Computed values

Rb₄Br (space group P-3m1); optB86b-vdW; calculated band gap 0.00 eV